Calculated properties

the MgCd₂S₃(010) surface in Imm2 (slab thickness = 18.4 Å) was studied in PET-OMAD-S (machine-learned potential), where its surface energy σ equals 0.4 J/m2.

Al4PAsSb2 in Cm was studied in DFT (PBEsol), where its average electron effective mass equals 0.13 m0.

Within PET-OMAD-S (machine-learned potential), InAl2GaAs3Sb in Cm is found to have an average volume per atom of 26 Å3/atom.

AsI₃ in R-3 was studied in PBE+D3(BJ) (remark: doubtful), where its hole effective mass (harmonic mean over directions) equals 0.991 m0 and its isotropic Poisson ratio (VRH) equals 0.231.

Neutral Va_As in In₂Al₂P₃As in P1 (32-atom supercell, +0.5% in-plane biaxial strain, (001)-oriented in the ordered crystal's frame) was studied in r2SCAN meta-GGA (remark: doubtful), where its theoretical HOMO-LUMO gap equals 0.387 eV.

Al₃Ge in P6₃/mmc was studied in DFT-LDA, where its average volume per atom equals 16 Å3/atom.

Within PBEsol+D3, defect chalcopyrite CdGa₂Se₄ is found to have a ΔEf of -0.6 eV per atom.

Neutral Va_K in CsKPdBr₄ in Pmmm (calculated in a cell of 28 atoms) was studied in DFT (PBE), where its mean radial displacement of the defect's first coordination shell (positive outward) equals 0.096 Å and its maximum host-atom displacement equals 0.115 Å.

A (0001)-oriented film of Fe₃Ni₂ (thickness ≈ 8 Å, indexed as {111} in the underlying cubic cell, W substituted for the outermost Fe) was studied in DFT (PBE), where its electronic DOS in a window of about ±0.2 eV centered on the Fermi energy equals 1.122 states/eV per atom, its spin polarization ratio near the Fermi energy equals -19.60 % and its largest local magnetic moment (spin contribution) equals 2.452 μB.

Within DFT (PBE), Ca6As3BrCl2 in P31m (remark: doubtful) is found to have an average electron effective mass of 0.30 m0.

ZrMo₃Se₃Te₅ in Pm was studied in PBE+D3(BJ), where its electronic DOS in a window of about ±0.4 eV centered on the Fermi energy equals 0.466 states/eV per atom.

Within r2SCAN meta-GGA, the (001) surface of Ni in Fm-3m (5.3 Å film) is found to have an E_vac − EF of 5.0 eV. As measured, the (001) surface of Ni (Fm-3m) has a work function of 5.22 eV ((001) face).

Li₉BiSb₂ in Immm was studied in DFT (PBEsol) (remark: doubtful), where its average electron effective mass equals 0.36 m0.

NaLiSr6Ir2O12 in R32 was studied in DFT (PBEsol), where its electronic DOS in a window of about ±0.4 eV centered on the Fermi energy equals 0.381 states/eV per atom, its spin polarization ratio near the Fermi energy equals -56.32 %, its largest local magnetic moment (spin contribution) equals 0.804 μB and its mixing enthalpy with respect to R-3c LiSr₃IrO₆ and R-3c NaSr₃IrO₆ equals 1.694 meV/atom.

Within DFT (PBE), a neutral O vacancy (next to 1 Si and 2 Ti) in TiSiO4 in Cmmm (24-atom cell, from the pure elements) (remark: doubtful: it includes the strain energy of another functional's geometry) is found to have an E_f of 4.6 eV.

HfPb₂Si₃N₈ in C2 was studied in DFT (PBE), where its theoretical bandgap energy equals 0.2 eV.

Within LAK, As_N (site 3 of 6) in GaAlN₂ in P1 (1 in every 12 substituted) (remark: doubtful: it includes the strain energy of another functional's geometry) is found to have a substitution energy E_sub of 5.0 eV.

Neutral Va_Te in PbSnSTe in R3m (calculated in a cell of 28 atoms) was studied in HSE06 hybrid DFT, where its theoretical largest eigenvalue gap in the neighborhood of the Fermi level equals 0.511 eV, its theoretical HOMO-LUMO gap equals 0.000 eV and its largest local magnetic moment (spin contribution) equals 0.000 μB.

Within DFT (PBE), TaNbCN in P3m1 is found to have an electronic DOS in a window of about ±0.4 eV centered on the Fermi energy of 0.555 states/eV per atom.

the PtRu₂GaAl₂(100) surface in Cmmm (slab thickness = 4.2 Å) was studied in DFT (PBEsol), where its E_vac − EF equals 4.9 eV.

the antifluorite Ir₂P(111) surface (slab thickness = 6.5 Å) was studied in DFT (PBE), where its E_vac − EF equals 4.9 eV.

Within DFT (PBEsol), ScTaO₄ in I-4m2 is found to have a ΔEf of -3.3 eV per atom.

the delta-WN(11-20) surface in P-6m2 (slab thickness = 10.0 Å) was studied in DFT (PBEsol), where its E_vac − EF equals 4.5 eV. As measured, WN (phase not stated) has a work function of 5 eV.

Within DFT (PBE), the Li₂IrReO₆(11-20) surface in R-3 (slab thickness = 10.3 Å) is found to have an E_vac − EF of 5.6 eV.

A neutral N vacancy in Ge3N4 in I-43d (28-atom cell) was studied in AM05, where its net spin magnetic moment per cell equals 0.917 μB and its largest local magnetic moment (spin contribution) equals 0.145 μB.

Within r2SCAN meta-GGA, La₃Sc in Pm-3m is found to have an electronic DOS in a window of about ±0.4 eV centered on the Fermi energy of 1.389 states/eV per atom.

Within PBE+D3, Zn_In in InGa₃Se₄ in P3m1 (1 in every 4 substituted) (remark: doubtful) is found to have a net spin magnetic moment per cell of 0.150 μB and a largest local magnetic moment (spin contribution) of 0.007 μB.

Within HSE06@PBE, a free-standing 2D crystal of HfSn₃S₈ is found to have an electron affinity (EA) of 5.5 eV.

Within PW91, AlN in Fm-3m is found to have a theoretical bandgap energy of 4.4 eV. When AlN (P63mc) is measured, the band gap is 6.02 eV.

Within r2SCAN meta-GGA, the Sr₂TiSnO₆(100) surface in P4/mbm (slab thickness = 8.5 Å) is found to have an average nearest-neighbor distance ⟨dNN⟩ of 2.039 Å, a geometric slab thickness excluding atomic radii of 7.857 Å and a shortest interatomic distance of 1.761 Å.

A (001)-oriented film of HfC (roughly 12 Å in thickness, outermost Hf sites occupied by Zr) was studied in DFT (PBEsol), where its E_vac − EF equals 4.0 eV.

Neutral Va_O (next to 1 Ta) in ScPb₂TaO₆ in Amm2 (30-atom supercell, elemental reference states) was studied in MACE-MPA-0 (machine-learned potential), where its E_f equals 5.3 eV.